First-principles data

ordered In0.5Ga0.5S, isolated sheet, two monolayers stacked with a 180° twist, sulfur over hollow sites by r²SCAN+D3(BJ) (remark: doubtful) -> ionization energy 6.62 eV
O3PV, isolated sheet, two monolayers stacked with a 180° twist, oxygen above oxygen by LDA (remark: doubtful: the cells may be in different spin or electronic states, so their differences needn't come from the stated change) -> ionization energy 5.34 eV
SnSSe, sheet, two layers, parallel, S over Se by LDA (remark: doubtful) -> ionization energy 5.80 eV
GaS, sheet, two layers, turned 180°, S over a hollow by HSE06@PBE -> ionization energy 6.45 eV
SeTeW, isolated sheet by BLYP (remark: doubtful) -> ionization energy 5.13 eV
PtS2, isolated sheet by LDA -> ionization energy 6.56 eV
MoTe2, isolated sheet, two monolayers stacked with a 180° twist, tellurium above molybdenum by optB86b-vdW -> ionization energy 5.00 eV
SnS2, sheet, two layers, parallel, S over Sn by optB88-vdW -> ionization energy 6.94 eV
Br2Pb, isolated sheet, bilayer, parallel stacking, Br over Br by optB88-vdW -> ionization energy 7.14 eV
MoSe2, isolated sheet, bilayer, parallel stacking, Se over Se by HSE06@PBE -> ionization energy 5.44 eV
ordered GaSe0.5S0.5, isolated sheet, two monolayers stacked with a 180° twist, sulfur above selenium by LDA (remark: doubtful) -> ionization energy 5.52 eV
BiSbSnTe4, isolated sheet, bilayer, 0° twist, Te atop Bi by optB88-vdW (remark: doubtful) -> ionization energy 5.23 eV
ordered In0.5Ga0.5Se, isolated sheet, bilayer, parallel stacking, Se above a hollow site by r²SCAN+D3(BJ) (remark: doubtful) -> ionization energy 6.04 eV
Cl2Pb, isolated sheet by r2SCAN -> ionization energy 7.67 eV
Bi2Te3, isolated sheet, bilayer, 0° twist, Te atop Bi by LDA -> ionization energy 5.23 eV
S2Zr, isolated sheet, bilayer, 180° twist, S above subsurface S by PBE+D3(BJ) -> ionization energy 6.34 eV